Calculated properties

[PBEsol] Ti3P-type Nb3Si in P4_2/n, No. 86: plasma frequency ω_p = 2.1 eV, ⟨v_F²⟩^(1/2) = 0.22 ×10⁶ m/s, electronic density of states N(E_F) for both spin directions = 0.56 per eV per atom, λ = 0.40, transport electron-phonon coupling constant = 0.40, median phonon energy weighted by α_tr²F(ω)/ω = 18 meV
[r²SCAN] PtSrAs in P6_3/mmc, No. 194: plasma energy ħω_p along a = 5.8 eV, c-axis plasma frequency = 1.4 eV
[r²SCAN] AlGa2Ni2 in P-3m1, No. 164: plasma frequency ω_p = 5.6 eV, ⟨v_F²⟩^(1/2) = 0.80 ×10⁶ m/s, electronic density of states N(E_F) for both spin directions = 0.25 per eV per atom, λ = 0.17, transport electron-phonon coupling constant = 0.17, median phonon energy weighted by α_tr²F(ω)/ω = 22 meV
[r²SCAN] phi-In2Ag: plasma frequency ω_p = 8.2 eV, ⟨v_F²⟩^(1/2) = 1.25 ×10⁶ m/s, electronic density of states N(E_F) for both spin directions = 0.37 per eV per atom, λ = 0.80, transport electron-phonon coupling constant = 0.74, median phonon energy weighted by α_tr²F(ω)/ω = 6.3 meV
[r²SCAN] ScRe2 in P63/mmc: plasma frequency ω_p = 4.3 eV, ⟨v_F²⟩^(1/2) = 0.43 ×10⁶ m/s, electronic density of states N(E_F) for both spin directions = 0.66 per eV per atom, λ = 0.62, transport electron-phonon coupling constant = 0.61, median phonon energy weighted by α_tr²F(ω)/ω = 16 meV
[PBEsol+SOC] TaGa3 in I4/mmm: plasma frequency ω_p = 2.2 eV, ⟨v_F²⟩^(1/2) = 0.43 ×10⁶ m/s, ω_log = 15 meV, coupling-weighted RMS phonon energy = 17 meV, λ⟨ω²⟩ = 46 meV², phonon energy at 50% of the integrated e-ph coupling strength λ = 15 meV
[PBEsol+SOC] A15 SnTa3: plasma frequency ω_p = 3.6 eV, ⟨v_F²⟩^(1/2) = 0.22 ×10⁶ m/s, ω_log = 11 meV, coupling-weighted RMS phonon energy = 14 meV, λ⟨ω²⟩ = 390 meV², phonon energy at 50% of the integrated e-ph coupling strength λ = 11 meV
[r²SCAN] Al2Zn2La in I4/mmm, No. 139: plasma frequency ω_p = 4.8 eV, ⟨v_F²⟩^(1/2) = 0.76 ×10⁶ m/s, electronic density of states N(E_F) for both spin directions = 0.30 per eV per atom, λ = 0.28, transport electron-phonon coupling constant = 0.28, median phonon energy weighted by α_tr²F(ω)/ω = 15 meV
[r²SCAN] Al2NiSc in Cmcm, No. 63: plasma energy ħω_p along a = 4.9 eV, ω_p (E ∥ b) = 4.0 eV, c-axis plasma frequency = 3.1 eV
[r²SCAN] Ti8CN7 in Fm-3m, No. 225: plasma frequency ω_p = 6.0 eV, ⟨v_F²⟩^(1/2) = 0.59 ×10⁶ m/s, electronic density of states N(E_F) for both spin directions = 0.38 per eV per atom, λ = 0.63, transport electron-phonon coupling constant = 0.80, median phonon energy weighted by α_tr²F(ω)/ω = 31 meV
[PBEsol] HfMn6Ge6 in P6/mmm: spin-resolved plasma frequency ω_p (each spin) = 1.3 eV, per-spin electronic density of states D(E_F) = 0.17 per eV per atom, EPC constant λ (each spin) = 0.24, transport EPC parameter in each spin channel = 0.24
[PBEsol] Co21Hf2B6 in Fm-3m, No. 225: spin-resolved plasma frequency (majority channel) = 2.1 eV, density of states at the Fermi energy in the majority spin channel = 0.17 per eV per atom, electron-phonon coupling strength in the majority-spin channel = 0.13, λ_tr (majority spin) = 0.13, ħω_p (minority spin) = 1.5 eV, density of states at the Fermi energy in the minority spin channel = 0.63 per eV per atom
[r²SCAN] Zn2Pd3Ba in P6/mmm, No. 191: plasma frequency ω_p = 4.9 eV, ⟨v_F²⟩^(1/2) = 0.78 ×10⁶ m/s, ω_log = 11 meV, coupling-weighted RMS phonon energy = 14 meV, λ⟨ω²⟩ = 41 meV², phonon energy at 50% of the integrated e-ph coupling strength λ = 12 meV
[r²SCAN] CrB-type SrSi in Cmcm: plasma frequency ω_p = 2.3 eV, ⟨v_F²⟩^(1/2) = 0.45 ×10⁶ m/s, ω_log = 20 meV, coupling-weighted RMS phonon energy = 24 meV, λ⟨ω²⟩ = 100 meV², phonon energy at 50% of the integrated e-ph coupling strength λ = 23 meV
[r²SCAN] ScRu6P4 in P-6m2: plasma frequency ω_p = 3.1 eV, ⟨v_F²⟩^(1/2) = 0.35 ×10⁶ m/s, ω_log = 20 meV, coupling-weighted RMS phonon energy = 26 meV, λ⟨ω²⟩ = 300 meV², phonon energy at 50% of the integrated e-ph coupling strength λ = 21 meV
[PBEsol+SOC] Zn2AuBaGe in I4mm, No. 107: plasma energy ħω_p along a = 4.7 eV, c-axis plasma frequency = 5.3 eV
[r²SCAN] PdNiP in P-62m, No. 189: plasma frequency ω_p = 4.0 eV, ⟨v_F²⟩^(1/2) = 0.34 ×10⁶ m/s, electronic density of states N(E_F) for both spin directions = 0.65 per eV per atom, λ = 0.59, transport electron-phonon coupling constant = 0.63, median phonon energy weighted by α_tr²F(ω)/ω = 13 meV
[r²SCAN] ErGa6 in P4/nbm: plasma frequency ω_p = 4.8 eV, ⟨v_F²⟩^(1/2) = 1.01 ×10⁶ m/s, ω_log = 8.1 meV, coupling-weighted RMS phonon energy = 11 meV, λ⟨ω²⟩ = 74 meV², phonon energy at 50% of the integrated e-ph coupling strength λ = 8.1 meV
[r²SCAN] Y2ZrN3 in P-3m1: plasma frequency ω_p = 4.7 eV, ⟨v_F²⟩^(1/2) = 0.79 ×10⁶ m/s, electronic density of states N(E_F) for both spin directions = 0.18 per eV per atom, λ = 0.42, transport electron-phonon coupling constant = 0.51, median phonon energy weighted by α_tr²F(ω)/ω = 49 meV
[r²SCAN] IrB in Cmcm: plasma frequency ω_p = 3.7 eV, ⟨v_F²⟩^(1/2) = 0.75 ×10⁶ m/s, ω_log = 16 meV, coupling-weighted RMS phonon energy = 36 meV, λ⟨ω²⟩ = 180 meV², phonon energy at 50% of the integrated e-ph coupling strength λ = 13 meV
[r²SCAN] AlCuPt2 in P4/mmm, No. 123: plasma frequency ω_p = 4.4 eV, ⟨v_F²⟩^(1/2) = 0.75 ×10⁶ m/s, ω_log = 12 meV, coupling-weighted RMS phonon energy = 17 meV, λ⟨ω²⟩ = 48 meV², phonon energy at 50% of the integrated e-ph coupling strength λ = 10 meV
[r²SCAN] Zr3C in R-3m, No. 166: plasma energy ħω_p along a = 3.5 eV, c-axis plasma frequency = 3.5 eV
[r²SCAN] PdScGe in P-62m, No. 189: plasma frequency ω_p = 3.8 eV, ⟨v_F²⟩^(1/2) = 0.38 ×10⁶ m/s, ω_log = 13 meV, coupling-weighted RMS phonon energy = 16 meV, λ⟨ω²⟩ = 170 meV², phonon energy at 50% of the integrated e-ph coupling strength λ = 13 meV
[PBEsol+SOC] PtSi2 in Pnnm: plasma frequency ω_p = 3.9 eV, ⟨v_F²⟩^(1/2) = 0.51 ×10⁶ m/s, electronic density of states N(E_F) for both spin directions = 0.35 per eV per atom, λ = 0.38, transport electron-phonon coupling constant = 0.38, median phonon energy weighted by α_tr²F(ω)/ω = 19 meV
[PBEsol+SOC] MnP-type platinum monogermanide in Pnma, No. 62: plasma frequency ω_p = 4.1 eV, ⟨v_F²⟩^(1/2) = 0.63 ×10⁶ m/s, electronic density of states N(E_F) for both spin directions = 0.26 per eV per atom, λ = 0.35, transport electron-phonon coupling constant = 0.38, median phonon energy weighted by α_tr²F(ω)/ω = 10 meV
[r²SCAN] W3Ta in P4/mmm, No. 123: plasma energy ħω_p along a = 6.6 eV, c-axis plasma frequency = 6.8 eV
[r²SCAN] NbTa4 in I4/m, No. 87: plasma energy ħω_p along a = 7.5 eV, c-axis plasma frequency = 8.3 eV
[r²SCAN] C15 Mo2Zr in Fd-3m, No. 227: plasma frequency ω_p = 5.1 eV, ⟨v_F²⟩^(1/2) = 0.60 ×10⁶ m/s, ω_log = 19 meV, coupling-weighted RMS phonon energy = 21 meV, λ⟨ω²⟩ = 130 meV², phonon energy at 50% of the integrated e-ph coupling strength λ = 21 meV
[PBEsol+SOC] dihafnium silicide in I4/mcm, No. 140: plasma frequency ω_p = 3.5 eV, ⟨v_F²⟩^(1/2) = 0.44 ×10⁶ m/s, electronic density of states N(E_F) for both spin directions = 0.44 per eV per atom, λ = 0.24, transport electron-phonon coupling constant = 0.27, median phonon energy weighted by α_tr²F(ω)/ω = 15 meV
[r²SCAN] D023 zirconium trialuminide: plasma frequency ω_p = 4.5 eV, ⟨v_F²⟩^(1/2) = 0.74 ×10⁶ m/s, electronic density of states N(E_F) for both spin directions = 0.24 per eV per atom, λ = 0.18, transport electron-phonon coupling constant = 0.20, median phonon energy weighted by α_tr²F(ω)/ω = 27 meV
[PBEsol+SOC] InZn2Rh4Hf in P4/mmm, No. 123: plasma frequency ω_p = 3.5 eV, ⟨v_F²⟩^(1/2) = 0.62 ×10⁶ m/s, electronic density of states N(E_F) for both spin directions = 0.18 per eV per atom, λ = 0.09, transport electron-phonon coupling constant = 0.09, median phonon energy weighted by α_tr²F(ω)/ω = 16 meV
[PBEsol] AlFe8 in I4/mmm, No. 139: spin-resolved plasma frequency (majority channel) = 3.6 eV, density of states at the Fermi energy in the majority spin channel = 0.59 per eV per atom, electron-phonon coupling strength in the majority-spin channel = 0.28, λ_tr (majority spin) = 0.30, ħω_p (minority spin) = 1.5 eV, density of states at the Fermi energy in the minority spin channel = 0.18 per eV per atom